DFT results

[scalar-relativistic r²SCAN] isolated neutral Tc–Os atom pair, most stable electronic state found, E = 0 for the dissociated atoms (remark: not checked against measurements; r2SCAN's free Tc atom has a configuration that isn't the lowest in CCSD(T); lacks spin-orbit coupling, which matters here): interaction energy (1.1 Å apart) = 136.3 eV, interaction energy (1.2 Å apart) = 80.10 eV, interaction energy (1.3 Å apart) = 45.64 eV, interaction energy (1.4 Å apart) = 24.57 eV, interaction energy (1.5 Å apart) = 11.84 eV, interaction energy (1.6 Å apart) = 4.317 eV
[ωB97M-V/SMD//B3LYP-D4] second transition state in the aqueous cleavage of the Ge-Ge bond of Ge(SiH3)2(OH)-GeH3 (a cluster model of SiGe) by OH⁻, 3 further explicit waters, etchant at 1 mol/L, associative path; at this point: Ge-Ge breaks: Ge-Ge Wiberg bond order (bond to the leaving group) = 0.45, intrinsic atomic orbital charge on the central Ge = 0.73 e, intrinsic atomic orbital charge on the leaving Ge = -0.18 e
[HSE06-D3(BJ)//r²SCAN+rVV10] α-cristobalite SiO2(101) with 4.9 F per nm², etch step (*O)SiF3 + HF(g) + H2O(g) → *OH + H2O(g) + SiF4(g) (HF breaking the last Si-O back bond, with H2O as the proton's relay; once the site has reacted with 2 HF), 1.63 nm² cell (remark: not checked against measurements): co-adsorption energy of both molecules before reaction (negative if bound) = -1.02 eV, reaction energy (from the separated reactants to the separated products) = -0.10 eV, reaction energy (from the separated reactants to the adsorbed products, before desorption) = -0.99 eV, desorption energy of both gaseous products = 0.89 eV
[RPBE//rev-vdW-DF2] adsorbed CH₃C(O)NCH on Ru(0001) (remark: the same calculation in rev-vdW-DF2 missed its lab check): formation energy (against CH4(g), NH3(g), H2O(g) and H2(g)) = 4.32 eV